Simulation summary

Rh<sub>2</sub>RuV (P4/mmm) was studied in r²SCAN, where its quadrupole coupling size (Ru) equals 20.5 MHz, its highest NQR line (Ru) equals 6.16 MHz, its field gradient Vzz (Rh) equals -1.68 ×10²¹ V/m² and its field gradient's asymmetry (Rh) equals 0.42.

Within r²SCAN, Au<sub>8</sub>Pd<sub>4</sub>Sr (I4/mmm) is found to have a quadrupole coupling size (Pd) of 77.6 MHz and a highest NQR line (Pd) of 22.0 MHz.

Pt<sub>4</sub>ZrScSi<sub>2</sub> (Amm2) was studied in r²SCAN, where its quadrupole coupling size (Zr) equals 10.5 MHz and its highest NQR line (Zr) equals 3.13 MHz.

Ru<sub>2</sub>CoHf<sub>3</sub> (P4/mmm) was studied in r²SCAN, where its quadrupole coupling size (Ru) equals 8.38 MHz and its highest NQR line (Ru) equals 2.51 MHz.

Within r²SCAN, ZnAu<sub>3</sub>La<sub>2</sub>Ge<sub>4</sub> (P-4m2) is found to have a quadrupole coupling size (Zn) of 10.9 MHz and a highest NQR line (Zn) of 3.27 MHz.

Within r²SCAN, Zr3Fe3CuGe2 (P-62m) is found to have a quadrupole coupling size (Ge) of 12.4 MHz and a highest NQR line (Ge) of 2.07 MHz.

InNi<sub>4</sub>La<sub>2</sub>As<sub>3</sub> (P-4m2) was studied in r²SCAN, where its quadrupole coupling size (In) equals 315 MHz and its highest NQR line (In) equals 52.5 MHz.

GaCo<sub>4</sub>V<sub>3</sub> (P4/mmm) was studied in r²SCAN, where its quadrupole coupling size (Ga) equals 2.57 MHz and its highest NQR line (Ga) equals 1.29 MHz.

Ni<sub>2</sub>GeSe<sub>3</sub> (Imm2) was studied in r²SCAN, where its quadrupole coupling size (Ge) equals 15.2 MHz and its highest NQR line (Ge) equals 2.44 MHz.

Within r²SCAN, AlMn<sub>4</sub>Mo (F-43m) is found to have a quadrupole coupling size (Mn) of 20.9 MHz, a highest NQR line (Mn) of 6.00 MHz, a field gradient Vzz (Al) of -0.33 ×10²¹ V/m², a field gradient's asymmetry (Al) of 0.86, a quadrupole coupling size (Al) of 1.17 MHz and a highest NQR line (Al) of 0.318 MHz.

Within r²SCAN, ordered Hf<sub>0.5</sub>Zr<sub>0.5</sub>O<sub>2</sub> (P-1) is found to have a quadrupole coupling size (Zr) of 23.9 MHz and a highest NQR line (Zr) of 7.17 MHz.

Na<sub>3</sub>CoAsO<sub>7</sub>B (P2<sub>1</sub>/m) was studied in r2SCAN+U, where its quadrupole coupling size (B) equals 2.50 MHz, its highest NQR line (B) equals 1.28 MHz, its field gradient Vzz (As) equals -1.47 ×10²¹ V/m², its field gradient's asymmetry (As) equals 0.45, its quadrupole coupling size (As) equals 11.0 MHz and its highest NQR line (As) equals 5.70 MHz.

Within r²SCAN, ZnCo<sub>5</sub>Hf<sub>2</sub>B<sub>2</sub> (P4/mbm) is found to have a quadrupole coupling size (Zn) of 5.23 MHz, a highest NQR line (Zn) of 1.57 MHz, a field gradient Vzz (B) of -0.23 ×10²¹ V/m², a field gradient's asymmetry (B) of 0.63, a quadrupole coupling size (B) of 0.226 MHz and a highest NQR line (B) of 0.120 MHz.

BeBrCl (Ima2) was studied in r2SCAN+rVV10, where its quadrupole coupling size (Br) equals 163 MHz, its highest NQR line (Br) equals 82.3 MHz, its field gradient Vzz (Cl) equals -10.3 ×10²¹ V/m², its field gradient's asymmetry (Cl) equals 0.11, its quadrupole coupling size (Cl) equals 20.4 MHz and its highest NQR line (Cl) equals 10.2 MHz.

Within r²SCAN, ZnRh<sub>4</sub>La<sub>2</sub>As<sub>3</sub> (P-4m2) is found to have a quadrupole coupling size (Zn) of 4.52 MHz and a highest NQR line (Zn) of 1.36 MHz.

KZnAs (P-6m2) was studied in r2SCAN+rVV10, where its quadrupole coupling size (Zn) equals 37.4 MHz, its highest NQR line (Zn) equals 11.2 MHz, its field gradient Vzz (As) equals -5.01 ×10²¹ V/m², its field gradient's asymmetry (As) equals 0.00, its quadrupole coupling size (As) equals 37.7 MHz and its highest NQR line (As) equals 18.8 MHz.

Within r2SCAN+rVV10, TaCu<sub>2</sub>NaSe<sub>4</sub> (P-42m) is found to have a quadrupole coupling size (Cu) of 6.58 MHz, a highest NQR line (Cu) of 3.59 MHz, a field gradient Vzz (Ta) of 10.4 ×10²¹ V/m², a field gradient's asymmetry (Ta) of 0.00, a quadrupole coupling size (Ta) of 797 MHz and a highest NQR line (Ta) of 171 MHz.

Al<sub>4</sub>PdLa<sub>2</sub>Ge<sub>2</sub> (I4/mmm) was studied in r²SCAN, where its quadrupole coupling size (Pd) equals 17.0 MHz, its highest NQR line (Pd) equals 5.11 MHz, its field gradient Vzz (Al) equals 3.38 ×10²¹ V/m², its field gradient's asymmetry (Al) equals 0.53, its quadrupole coupling size (Al) equals 12.0 MHz and its highest NQR line (Al) equals 3.42 MHz.

Within r²SCAN, Sc2GeAs (Cmcm) is found to have a quadrupole coupling size (As) of 26.8 MHz and a highest NQR line (As) of 13.4 MHz.

ordered K<sub>0.5</sub>Na<sub>0.5</sub>F (R-3m) was studied in r²SCAN, where its quadrupole coupling size (Na) equals 1.67 MHz, its highest NQR line (Na) equals 0.833 MHz, its field gradient Vzz (F) equals -0.22 ×10²¹ V/m² and its field gradient's asymmetry (F) equals 0.00.

AsSe6IF6 (P2/c) was studied in r2SCAN+rVV10, where its quadrupole coupling size (I) equals 2367 MHz and its highest NQR line (I) equals 710 MHz.

Within r²SCAN, TiCrPd14 (P4/mmm) is found to have a quadrupole coupling size (Cr) of 5.08 MHz and a highest NQR line (Cr) of 2.54 MHz.

Within r²SCAN, U<sub>2</sub>AsN<sub>2</sub> (P-3m1) is found to have a quadrupole coupling size (N) of 0.043 MHz and a highest NQR line (N) of 0.032 MHz.

Hf4GeP (P4/mcc) was studied in r²SCAN, where its quadrupole coupling size (Ge) equals 59.3 MHz, its highest NQR line (Ge) equals 9.88 MHz, its field gradient Vzz (P) equals 6.88 ×10²¹ V/m² and its field gradient's asymmetry (P) equals 0.00.

Within r2SCAN+rVV10, InSb<sub>2</sub>S<sub>4</sub>Cl (C2/m) is found to have a quadrupole coupling size (Cl) of 13.9 MHz and a highest NQR line (Cl) of 7.25 MHz.

Al<sub>2</sub>Ru<sub>3</sub>Mn (Cmmm) was studied in r²SCAN, where its quadrupole coupling size (Al) equals 0.587 MHz and its highest NQR line (Al) equals 0.164 MHz.

Within r²SCAN, MnPt5Zn2 (I4/mmm) is found to have a quadrupole coupling size (Zn) of 5.50 MHz and a highest NQR line (Zn) of 1.65 MHz.

Ca2ScTcO6 (P21/c) was studied in r²SCAN, where its quadrupole coupling size (Sc) equals 7.12 MHz, its highest NQR line (Sc) equals 1.40 MHz, its field gradient Vzz (Tc) equals -9.34 ×10²¹ V/m², its field gradient's asymmetry (Tc) equals 0.15, its quadrupole coupling size (Tc) equals 29.1 MHz and its highest NQR line (Tc) equals 4.85 MHz.

Within r²SCAN, RhTiHf<sub>2</sub> (P4/mmm) is found to have a quadrupole coupling size (Ti) of 20.4 MHz, a highest NQR line (Ti) of 4.37 MHz, a field gradient Vzz (Rh) of 9.33 ×10²¹ V/m² and a field gradient's asymmetry (Rh) of 0.00.

CrAlLa<sub>2</sub>O<sub>6</sub> (C2/m) was studied in r2SCAN+U, where its quadrupole coupling size (Al) equals 0.317 MHz, its highest NQR line (Al) equals 0.087 MHz, its field gradient Vzz (Cr) equals -0.23 ×10²¹ V/m², its field gradient's asymmetry (Cr) equals 0.40, its quadrupole coupling size (Cr) equals 0.839 MHz and its highest NQR line (Cr) equals 0.431 MHz.

Hf3Nb2Ge3 (P63/mcm) was studied in r²SCAN, where its quadrupole coupling size (Nb) equals 33.3 MHz, its highest NQR line (Nb) equals 5.55 MHz, its field gradient Vzz (Ge) equals 6.49 ×10²¹ V/m², its field gradient's asymmetry (Ge) equals 0.50, its quadrupole coupling size (Ge) equals 30.8 MHz and its highest NQR line (Ge) equals 5.02 MHz.

CrNaF<sub>6</sub> (Pnma) was studied in r2SCAN+U, where its quadrupole coupling size (Cr) equals 35.1 MHz and its highest NQR line (Cr) equals 17.7 MHz.